Compound & Space group & System & Theory & Density of states within about 0.2 eV of the Fermi level [states/eV per atom] \\
\hline
InAl$_{3}$AsBi$_{3}$ & R3m & keeping the InAl$_{3}$AsSb$_{3}$ lattice & DFT-PBEsol & 0.087 \\